Calculated properties

YTiF6 (Fm-3m), (001) surface, 4.1 Å film; r²SCAN; average distance from each atom to its closest neighbor 1.977 Å; vertical distance between the film's topmost and bottommost nuclei 3.670 Å; min. internuclear distance 1.835 Å
YZr5In6 (Immm, #71), (001) face, 6.7 Å film; r²SCAN; average distance from each atom to its closest neighbor 3.133 Å; vertical distance between the film's topmost and bottommost nuclei 4.730 Å; min. internuclear distance 3.071 Å